{"formula": "Cl2 Zn1", "case": "free-standing 2D crystal, +1.5% biaxial strain in its plane", "xc": "DFT (PBEsol)", "E_vac − E_VBM [eV]": 7.8}